Calculated properties

crystal; space group; system; method; result
monoclinic AgCuSc2O4; #12; P = 3 GPa; hybrid DFT (HSE06); theoretical smallest direct gap 3.810 eV
tetragonal CoV2; #140; -; SG4; density of states within about 0.2 eV of the Fermi level 1.111 states/eV per atom